With HSE06-D3(BJ)//r2SCAN+rVV10 with a CCSD(T) cluster correction, we obtain for the reaction N-H* + AlHMe2 → N-AlMe2* + H2 (first ligand exchange) on β-Si3N4(0001) with 6.0 NH2 and 6.0 NH per nm² (1.50 nm² cell) (remark: r2SCAN+rVV10 missed its lab check on barriers) a transition-state energy above the adsorbed reactants of 1.36 eV, an E(TS) − E(separated reactants) of -0.32 eV and a reverse energy barrier from the product state before desorption of 0.94 eV. Calculations on a Cd substitutional on Ga complexed with a native Ga interstitial (Cd_Ga–Gaᵢ) in gallium nitride (charge +1, spin 1/2, about Cs symmetry, nucleus: Cd with 3 N at 2.05 to 2.21 Å and 1 Ga at 2.43 Å, part of the defect, 2.43 Å from the atom with the most spin) with DD-PBE0 on HSE06 geometries (remark: this charge is never the stable one; the isotropic part lacks core polarization) yield a Fermi contact coupling constant of ¹¹¹Cd of 10.8 MHz and an axial hyperfine parameter b of ¹¹¹Cd (defined by A∥ = a + 2b) of -12.8 MHz. With HSE06 on r2SCAN geometries, we obtain for an In atom (bonded to 5 O; 3.94 Å from the defect) at interstitial H (charge +1; as a hydroxyl; nearest metals In at 2.6 Å, In at 2.6 Å, In at 2.9 Å, In at 3.4 Å and In at 3.5 Å) in In-Zn-O in the amorphous phase (In:Zn at. ratio 2:1) (remark: such values missed their lab check, which had only other elements; a learned potential made the glass) a ¹¹⁵In quadrupolar coupling constant C_Q of -165 MHz. With r2SCAN+rVV10 + transition-state theory with a kT/h prefactor, we obtain for a near-interface Si dangling bond with two O and one Si back-bonds at SiO₂ on Si(111) (1.4 Å into the amorphous SiO2 from interface 1, total charge 0, reaction: Si• + H2O → Si-OH + H) (remark: one path at one site in one model; the bonds that change differ from those named; the released atom ends up bonded, not free; an end point may not be fully relaxed; only one step of a longer route, starting from an intermediate; not checked against measurements) a base-10 logarithm of the reverse rate constant (s⁻¹) including zero-point energy at 125 °C of 5.9 and a base-10 logarithm of the reverse rate constant (s⁻¹) including zero-point energy at 400 °C of 9.0. With HSE06, we obtain for a N substitutional on O complexed with a Zn substitutional on In (N_O–Zn_In) in bixbyite indium oxide (global-minimum configuration found for each charge state) (remark: not checked against measurements) a relaxation volume of the defect with charge +2, electron chemical potential at the VBM of 5.3 Å^3 and a ΔV_rel (q = +2, EF = EC) of 17.2 Å^3. Calculations on the reaction SiH₂Cl₂* → SiH₂Cl* + Cl* on Ni-terminated δ-Ni₂Si(100) (axes b < a < c) precovered with 13.4 Si per nm² (simulation cell of 1.05 nm² in the surface plane) with harmonic transition-state theory on optB88-vdW//rev-vdW-DF2 (remark: the same calculation in rev-vdW-DF2 missed its lab check on clean surfaces' barriers; the surface itself rearranges) yield a base-10 logarithm of the forward reaction rate constant in s⁻¹ at 200 °C of 7.4, a base-10 logarithm of the forward reaction rate constant in s⁻¹ at 300 °C of 8.2, a base-10 logarithm of the forward reaction rate constant in s⁻¹ at 400 °C of 8.8, a log10(k_rev/s⁻¹) at 300 °C, per site at unit coverages of -2.4 and a common logarithm of the reaction probability per molecule striking the surface from the gas at 300 °C of -3.3. Calculations on a surface O atom (bonded to Al, and to C of the adsorbate; 0.6 Å above the adsorbate-free surface's top heavy atom) beside reacted CF2 (split into CF (on Al and O) and F (on Al)) on bare a-Al₂O₃ surface (coverage 0.90 × 10¹⁴ cm⁻²) with r2SCAN on r2SCAN+rVV10 geometries (remark: one small patch, and a learned potential made the glass; other products may be lower) yield a ground-state Bader charge of O of -1.30 e. Calculations on an O atom (bonded to 3 Zn; to 4 Zn without the defect; 2.97 Å from the defect) at an O vacancy holding one H (charge +1; as H on metal; the missing O was bonded to 5 Zn; nearest metals Zn at 1.9 Å, Zn at 2.3 Å, Zn at 2.3 Å, Zn at 2.4 Å and Zn at 2.7 Å) in Ga-Zn-O in the amorphous phase (Ga:Zn at. ratio 1:5) with LAK on r2SCAN geometries (remark: such values missed their lab check; a learned potential made the glass; the sign means little, as η is near 1) yield a nuclear quadrupole coupling constant C_Q of ¹⁷O of -3.88 MHz. Calculations on Zn diffusion by exchange with a vacancy in trigonal Ni₂Al₃ in No. 164 (occupying the Ni lattice site, associated with a missing Ni atom) with PBEsol on r2SCAN geometries (remark: not checked against measurements) yield a binding energy of the solute–vacancy pair (positive values mean binding) of 0.11 eV. With LAK on r2SCAN geometries, we obtain for an O atom (bonded to 3 In at 2.09 to 2.21 Å) in In-Zn-O in the amorphous phase (In:Zn at. ratio 5:1) (defect-free quenched configuration #7) (remark: such values missed their lab check; a learned potential made the glass) a nuclear quadrupole coupling constant C_Q of ¹⁷O of -2.05 MHz. With rev-vdW-DF2, we obtain for the reaction Ni(dmap)2* → Ni(CH3N(CH3)CHCH(CH3)O)(dmap)* + H* on Ni/Si-terminated NiSi(111) precovered with 7.8 Ni per nm² (1.54 nm² cell, dmap: 1-dimethylamino-2-propoxide) a C–H distance in the transition state, breaking bond of 1.72 Å, a modulus of the imaginary harmonic frequency of the transition structure on a rigid slab of 460 1/cm, a net charge on the adsorbate at the saddle point (Bader partitioning) of -0.74 e and a zero-point energy correction to the forward activation energy of -0.18 eV. Calculations on an Ag substitutional on Hf (Ag_Hf) in ordered Hf₀.₅Zr₀.₅O₂ in No. 7 (polar orthorhombic phase, Hf and Zr in alternate (001) planes, charge 0, spin 1/2, about C1 symmetry, nucleus: Hf with 7 O at 2.09 to 2.25 Å, 3.79 Å from the atom with the most spin) with PBEsol on HSE06 geometries (remark: hardly checked against measurements for such a metal; the isotropic part lacks core polarization) yield an isotropic hyperfine coupling constant of ¹⁷⁷Hf of -8.28 MHz and a dipolar ¹⁷⁷Hf hyperfine coupling constant T (A∥ = a_iso + 2T) of 0.84 MHz. With rev-vdW-DF2 on rescaled r2SCAN+rVV10 geometries, we obtain for cleavage on the (0001) plane of rhombohedral bismuth selenide in No. 166 (tetradymite structure, both surfaces Se-terminated, split across an interplanar spacing of 2.80 Å) (remark: not checked against measurements) a relaxed W_sep (1×1 cell, total for the two surfaces) of 0.267 J/m², a rigid decohesion energy (sum over both surfaces, no relaxation) of 0.267 J/m² and a maximum of the rigid traction-separation curve, estimated at the opening of the r2SCAN+rVV10 maximum of 1.28 GPa. Calculations on a Zn atom (neighbours O at 1.97, 2.02 and 2.03 Å; H at 1.62 Å; nearest metal Zn at 2.72 Å; 1.62 Å from the defect) at an O vacancy with one H 2.8 Å away (charge -1; as H on metal; the missing O was bonded to 3 Ga; the metals nearest to the vacant site are Ga at 1.5 Å, Ga at 1.6 Å, Ga at 2.5 Å, Zn at 3.3 Å and Zn at 3.7 Å) in amorphous Ga-Zn oxide (Ga:Zn = 1:2) with r2SCAN ΔSCF (remark: not checked against measurements; a learned potential made the glass; metals trap two of the electrons, and in HSE06 such forms are almost never as stable as charge +1; without the cell's charged background, about 0.2 eV higher per unit of positive charge) yield a Zn 2p core-level shift (CLS) from the mean Zn binding energy in the pristine film of -0.27 eV. Calculations on the Mo/o-HfO₂/Mo stack in short circuit ((001)-oriented Pca2_1 film, (110)-oriented metal) (8 cation planes thick, bcc Mo strained to fit the film, abrupt single-domain model, polarization counted from cubic fluorite, with 1/2 O added and 1/2 H added for each outermost cation at its top interface, polarized toward the top interface) with RPBE on r2SCAN+rVV10 geometries (remark: not checked against measurements) yield an electric field in the film perpendicular to the interfaces (positive in the polarisation direction) of -0.6 MV/cm. With RPBE, we obtain for B at the coincidence interface of Ru(0001) with N-terminated wurtzite AlN(000-1) (one solute atom per 0.76 nm², matched at 4:3 surface cells, rotated by 30°, AlN strained by 0.5% and 0.5%) (remark: the same calculation in r2SCAN missed its lab check; an idealized interface, with no sites tried inside the AlN) a Rice-Wang embrittlement energy per solute atom, signed negative for embrittlers and positive for cohesion enhancers, solute ending up on the Ru fracture surface of -0.27 eV. With RPBE on r2SCAN geometries, we obtain for V migration by the interstitial mechanism in NbB2 in P6/mmm (remark: not checked against measurements) a migration barrier within the (001) plane of 1.40 eV, a barrier to long-range 3D migration of 1.93 eV, a dissolution energy of V at the rate-limiting saddle point (reference: bulk vanadium) of 9.17 eV, a ΔE (true interstitial − most stable form, on a host atom's site) of 1.01 eV and a diffusion barrier between interstitial sites, excluding paths that rest on a host atom's site of 0.40 eV. Calculations on S on O's site in wurtzite ZnO in P63mc (charge +1, spin 1/2, about C1 symmetry, nucleus: Zn with 3 O at 1.93 to 1.94 Å and 1 S at 2.28 Å, 2.28 Å from the atom with the most spin, the lower in isotropic coupling's size of 2 such) with DD-PBE0 on HSE06 geometries (remark: this charge is never the stable one; not fully relaxed; probably depends on the cell's size; sensitive to the k-mesh; the isotropic part lacks core polarization) yield an isotropic part of the zinc-67 hyperfine coupling of -23.1 MHz and a ⁶⁷Zn anisotropic hyperfine constant b (A∥ = a + 2b) of 3.83 MHz. Calculations on vacant O site near the boundary between Al₂O₃ and GaN(0001) (1.1 Å inside the a-Al₂O₃ layer, measured from interface 1 with the Ga-face (0001) of GaN) with TASK (remark: one site in one model; includes a wider rearrangement of the stack; a lower structure may be missing; the same calculation in HSE06 missed its lab check) yield an Et − Ev (+2/0), GaN of 1.77 eV. With LAK on r2SCAN geometries, we obtain for an O atom (bonded to 1 In and 2 Zn; 2.74 Å from the defect) at an O vacancy (charge +2; the missing O was bonded to 4 Zn; nearest metals Zn at 2.1 Å, Zn at 2.6 Å, Zn at 2.8 Å, Zn at 2.9 Å and Ga at 3.5 Å) in amorphous indium gallium zinc oxide with an atomic ratio of In:Ga:Zn = 1:3:6 (remark: such values missed their lab check; a learned potential made the glass) a nuclear quadrupole coupling constant C_Q of ¹⁷O of 3.92 MHz. With ωB97M-V/C-PCM//B3LYP-D4, we obtain for the oxidation of the Ge–Ge bond in the germanium cluster model GeH₂(OH)–GeH₃ by ClO⁻ in aqueous solution (3 extra explicit H2O, [etchant] = 1 M, multistep oxidation pathway) (remark: this method missed its lab check; only the oxidant's O transfer was searched, and its Cl transfer may be much faster; ωB97M-V's barriers for Ge and SiGe are far above those from measured etch rates) an overall free-energy barrier ΔG‡ (25 °C, largest climb from the reactants or any earlier minimum) of 83.3 kJ/mol and a base-10 logarithm of the per-bond Eyring rate in s⁻¹ at 25 °C and an etchant concentration of 1 mol L⁻¹ of -1.8. Calculations on a bilayer of α-In2Se3-type In2Te3 (fourfold side down) on α-In2Se3-type In2Te3 (fourfold side up) in AcBbA AbBcA stacking (atomic planes listed from the bottom, A/B/C for anions and a/b/c for cations) with optB86b-vdW (remark: not checked against measurements; a layer's own planes slip at some shifts, so it may keep its form only by symmetry; sensitive to the choice of valence shells) yield an energy difference from the AcBbA BcCaB-stacked bilayer of 116.95 meV per unit cell and an interlayer gap Δz between the interfacial atomic planes of 4.139 Å. With r²SCAN, we obtain for a Ge vacancy near the interface of Al2O3 on Ge(001) (7.6 Å into the Ge from interface 1, the upper (001) face of Ge against Al2O3, at a site bonded to 4 Ge, Fermi level at the VBM of Ge, against Ge) (remark: one site in one model; includes a wider rearrangement of the stack; a nearby site is lower; a lower state of another sort isn't counted; not checked against measurements) a formation energy (q = -4) of 3.54 eV. Calculations on V_Al near the interface of coherently strained Al₀.₅Ga₀.₅N on GaN(0001) (3.5-Å depth in Al₀.₅Ga₀.₅N relative to interface 2, where Al₀.₅Ga₀.₅N meets the (000-1) N-face of GaN, 4 bonds to N) with r²SCAN (remark: one site in one model; the defect moves or rebonds away from this site; a broken-symmetry spin state; the same calculation in HSE06 missed its lab check) yield a U_eff (q = +1) of 0.24 eV. With r²SCAN, we obtain for ZrO₂ (polar orthorhombic, No. 29) doped with La and Mo on 12.5% and 6.25% of the cation sites respectively (no applied stress, random alloy modelled by one Zr₂₆La₄Mo₂O₆₄ SQS, single-domain, axis convention: 1 the longest axis, 3 parallel to P on the fluorite-referenced branch) (remark: not checked against measurements; uncertain, as one strain is very soft) a d33 of -4.3 pm/V, a d31 of -21.3 pm/V, a d32 of -2.3 pm/V, a d15 of -10.5 pm/V and a d24 of 11.1 pm/V. With r²SCAN, we obtain for a Ga atom (bonded to 5 O; to 4 O without the defect; 1.63 Å from the defect) at an O vacancy (charge +2; the missing O was bonded to 2 Ga and 1 Zn; nearest metals Ga at 1.6 Å, Ga at 2.4 Å, Zn at 2.7 Å, Ga at 3.0 Å and Ga at 3.5 Å) in amorphous indium gallium zinc oxide with an atomic ratio of In:Ga:Zn = 1:4:1 (remark: not checked against measurements; a learned potential made the glass; includes a lasting rearrangement of the glass; without the cell's charged background, about 0.2 eV higher per unit of positive charge; with the core hole its sign may differ) an initial-state Ga 1s core-level shift (CLS) from the mean Ga binding energy in the defect-free film of 0.64 eV and an initial-state Ga 1s core-level shift (CLS) from the same atom's binding energy in the pristine structure of 0.78 eV. With binary-encounter-Bethe (BEB) theory on G0W0 levels//ωB97X-D3(BJ), we obtain for gaseous SeH (name: selenium monohydride) (remark: not checked against measurements) a total electron-impact ionization cross section at 10 eV of 0.0471 Å², a total electron-impact ionization cross section at 12 eV of 0.511 Å², a total electron-impact ionization cross section at 15 eV of 1.37 Å², a total electron-impact ionization cross section at 20 eV of 2.64 Å², a total electron-impact ionization cross section at 30 eV of 4.09 Å² and a total electron-impact ionization cross section at 50 eV of 4.91 Å². Calculations on the reaction Al(dmap)(CH₃)* → Al(CH₃)* + dmap* on Al-terminated NiAl(100) (dmap: 1-dimethylamino-2-propoxide) with optB88-vdW//rev-vdW-DF2 (remark: this method puts whole depositions too far uphill) yield a reaction energy E_rxn, non-interacting separate adsorbates of -0.49 eV. With r2SCAN+rVV10, we obtain for AsH₃ adsorbed on hydroxylated monoclinic HfO₂(001) with 7.6 × 10¹⁴ bridging OH per cm² (associative (non-dissociative) adsorption at 0.95 nm⁻²) a q_ads (Bader, net) of 0.07 e and a shift in the local vacuum level above the surface upon adsorption of -0.41 eV. Calculations on interfacial Mg in the Ir(111)/Ti-TiN(111) coincidence interface (Ti-terminated TiN) (on the most loosely packed Ir site, 1.02 nm²/solute, 16:13 matched surface cells, rotated 13.9°, TiN strained by 0.8%/0.8%) with r²SCAN (remark: not checked against measurements; an idealized interface, with no sites tried inside the TiN) yield an E_seg vs. substitutional solute in bulk Ir (E_seg < 0: segregation favored) of 0.87 eV. With HSE06 (relaxed in HSE06), we obtain for the H2O/2OH defect from one additional water molecule in amorphous In-Ga-Zn-O (cation composition 1:1:4) (average over sites adjacent to voids) (remark: a learned potential made the glass; not checked against measurements, and a related check on crystals missed) an E(2 OH) − E(intact molecule) of -0.58 eV. Calculations on Ir diffusion by exchange with a vacancy in tetragonal titanium trialuminide in No. 139 (from substitutional Ir on the Al sublattice plus an Al vacancy, the most stable pair having Ir on an Ti site) with r²SCAN yield a QTAIM charge of Ir in the ground-state configuration of -3.47 e, a magnetic moment of Ir in the lowest-energy state of 0 μ_B, a ground-state relaxation volume of -7.5 Å^3, a minimum Ir-Al distance in the ground state of 2.55 Å and a minimum Ir-Ti distance in the ground state of 2.72 Å.